Simulation summary

Q: What does DFT (r2SCAN) give for ZrTaRh2 [Amm2]?
A: The number of 4d electrons per zirconium atom in filled states is 2.9, the normalized first moment of the occupied Zr 4d projected density of states about EF is -2.78 eV, the number of 5d electrons per tantalum atom in filled states is 3.8, the normalized first moment of the occupied Ta 5d projected density of states about EF is -2.70 eV, the number of 4d electrons per rhodium atom in filled states is 8.2 and the normalized first moment of the occupied Rh 4d projected density of states about EF is -3.26 eV.

Q: What does DFT (r2SCAN) give for Sc4Pd5Cu [P4/mmm]?
A: The number of 3d electrons per scandium atom in filled states is 1.7, the normalized first moment of the occupied Sc 3d projected density of states about EF is -2.48 eV, the number of 4d electrons per palladium atom in filled states is 9.3, the normalized first moment of the occupied Pd 4d projected density of states about EF is -3.58 eV, the number of 3d electrons per copper atom in filled states is 9.8 and the normalized first moment of the occupied Cu 3d projected density of states about EF is -2.39 eV.

Q: What does DFT (r2SCAN) give for Ag5Ba2Sn3 [Ibam]?
A: The number of 5p electrons per tin atom in filled states is 3.5 and the normalized first moment of the occupied Sn 5p projected density of states about EF is -2.10 eV.

Q: What does r2SCAN+rVV10 give for C12H24INaO6 [R-3]?
A: The number of 1s electrons per hydrogen atom in filled states is 0.7, the normalized first moment of the occupied H 1s projected density of states about the VBM is -5.52 eV, the number of 2p electrons per carbon atom in filled states is 2.7, the normalized first moment of the occupied C 2p projected density of states about the VBM is -5.97 eV, the number of 2p electrons per oxygen atom in filled states is 4.2 and the normalized first moment of the occupied O 2p projected density of states about the VBM is -4.34 eV.

Task: estimate the r2SCAN+U result for Ba2Cu3FO6Y [Pmmm].
Answer: number of 5p electrons per barium atom in filled states 5.9, normalized first moment of the occupied Ba 5p projected density of states about the VBM -11.14 eV, number of 4d electrons per yttrium atom in filled states 1.2, normalized first moment of the occupied Y 4d projected density of states about the VBM -3.26 eV, number of 3d electrons per copper atom in filled states 9.2 and normalized first moment of the occupied Cu 3d projected density of states about the VBM -3.90 eV

Task: estimate the DFT (r2SCAN) result for ZrTaGaC [P-6m2].
Answer: number of 4p electrons per gallium atom in filled states 2.2, normalized first moment of the occupied Ga 4p projected density of states about EF -2.79 eV, number of 2p electrons per carbon atom in filled states 3.2 and normalized first moment of the occupied C 2p projected density of states about EF -4.35 eV

Task: estimate the r2SCAN+U result for Ba3F9Fe [Pnma].
Answer: number of 5p electrons per barium atom in filled states 5.9, normalized first moment of the occupied Ba 5p projected density of states about the VBM -8.78 eV, number of 3d electrons per iron atom in filled states 5.5, normalized first moment of the occupied Fe 3d projected density of states about the VBM -4.95 eV, number of 2p electrons per fluorine atom in filled states 5.8 and normalized first moment of the occupied F 2p projected density of states about the VBM -1.62 eV

Task: estimate the r2SCAN+rVV10 result for S2Sb2Te [C2/m].
Answer: number of 5s electrons per antimony atom in filled states 1.9, normalized first moment of the occupied Sb 5s projected density of states about the VBM -8.68 eV, number of 5p electrons per antimony atom in filled states 2.5, number of 5s electrons per tellurium atom in filled states 1.9, normalized first moment of the occupied Te 5s projected density of states about the VBM -10.84 eV and number of 5p electrons per tellurium atom in filled states 4.3

Task: estimate the r2SCAN+rVV10 result for CsH2PdRb [R3m].
Answer: number of 5p electrons per cesium atom in filled states 6.0, normalized first moment of the occupied Cs 5p projected density of states about the VBM -8.58 eV, number of 4p electrons per rubidium atom in filled states 6.0, normalized first moment of the occupied Rb 4p projected density of states about the VBM -11.34 eV, number of 4d electrons per palladium atom in filled states 9.6 and normalized first moment of the occupied Pd 4d projected density of states about the VBM -0.78 eV

Q: What does DFT (r2SCAN) give for STeZn2 [Cm]?
A: The number of 3p electrons per sulfur atom in filled states is 5.2 and the normalized first moment of the occupied S 3p projected density of states about the VBM is -3.43 eV.

Task: estimate the r2SCAN+rVV10 result for Bi4HfZr [P2/m].
Answer: number of 5d electrons per hafnium atom in filled states 3.0, normalized first moment of the occupied Hf 5d projected density of states about EF -1.70 eV, number of 4d electrons per zirconium atom in filled states 3.1, normalized first moment of the occupied Zr 4d projected density of states about EF -1.58 eV, number of 6s electrons per bismuth atom in filled states 1.8 and normalized first moment of the occupied Bi 6s projected density of states about EF -10.79 eV

Q: What does DFT (r2SCAN) give for La2PdZn3 [Pmm2]?
A: The number of 5d electrons per lanthanum atom in filled states is 2.5, the normalized first moment of the occupied La 5d projected density of states about EF is -2.03 eV, the number of 4f electrons per lanthanum atom in filled states is 0.2, the normalized first moment of the occupied La 4f projected density of states about EF is -1.48 eV, the number of 4d electrons per palladium atom in filled states is 9.3 and the normalized first moment of the occupied Pd 4d projected density of states about EF is -3.25 eV.

Q: What does DFT (r2SCAN) give for CoLa4Zn [F-43m]?
A: The number of 3d electrons per zinc atom in filled states is 10 and the normalized first moment of the occupied Zn 3d projected density of states about EF is -6.95 eV.

Q: What does r2SCAN+U give for Ca2CrO6Sc [P21/c]?
A: The number of 3d electrons per scandium atom in filled states is 1.3, the normalized first moment of the occupied Sc 3d projected density of states about the VBM is -3.10 eV, the number of 3d electrons per chromium atom in filled states is 3.9, the normalized first moment of the occupied Cr 3d projected density of states about the VBM is -4.04 eV, the number of 2p electrons per oxygen atom in filled states is 5.0 and the normalized first moment of the occupied O 2p projected density of states about the VBM is -2.60 eV.

Task: estimate the DFT (r2SCAN) result for Au2Ga2Mg2Sr [R-3m].
Answer: number of 5d electrons per gold atom in filled states 9.7, normalized first moment of the occupied Au 5d projected density of states about EF -5.25 eV, number of 4s electrons per gallium atom in filled states 1.6, normalized first moment of the occupied Ga 4s projected density of states about EF -6.35 eV, number of 4p electrons per gallium atom in filled states 3.0 and normalized first moment of the occupied Ga 4p projected density of states about EF -2.44 eV

Task: estimate the DFT (r2SCAN) result for V3Ni12Al [P4/mmm].
Answer: number of 3d electrons per vanadium atom in filled states 3.9, normalized first moment of the occupied V 3d projected density of states about EF -2.91 eV, number of 3d electrons per nickel atom in filled states 8.8, normalized first moment of the occupied Ni 3d projected density of states about EF -2.46 eV, number of 3p electrons per aluminum atom in filled states 2.5 and normalized first moment of the occupied Al 3p projected density of states about EF -4.52 eV